Calculated properties

HSE06 gives Hg2Zn2SeS3 in C2 an average distance from S to its 4 nearest neighbors of 2.463 Å and an average distance from Se to its 4 nearest neighbors of 2.555 Å.
r2SCAN gives monoclinic CdMgTeS in #8 an average distance from S to its 4 nearest neighbors of 2.521 Å and an average distance from Te to its 4 nearest neighbors of 2.799 Å.
r2SCAN gives orthorhombic Zn3MgSeS2Te in #38 an average distance from S to its 4 nearest neighbors of 2.404 Å.
HSE06 predicts that orthorhombic InMg2NaSe2S2 in #42 has an average distance from S to its 4 nearest neighbors of 2.539 Å.